Computed values

Crystal  Symmetry  Method  Result
Fr2Ag2TiSe4  C222, #21  r2SCAN+rVV10  Vzz(Fr) -13.3 ×10²¹ V/m²; electric field gradient asymmetry η at the francium nucleus 0.45; Vzz(Ti) -1.26 ×10²¹ V/m²; electric field gradient asymmetry η at the titanium nucleus 0.12; magnitude of the Ti quadrupole coupling constant 7.50 MHz; highest Ti NQR frequency 1.60 MHz
PuSn2I6  C2/m, #12  r2SCAN+rVV10  n(Pu 6d) per atom summed over filled states 1.6; n(Pu 5f) per atom summed over filled states 5.9; occupied Pu 5f band center relative to the Fermi level -0.50 eV; n(Sn 5s) per atom summed over filled states 2.0; occupied Sn 5s band center relative to the Fermi level -7.67 eV; n(Sn 5p) per atom summed over filled states 1.7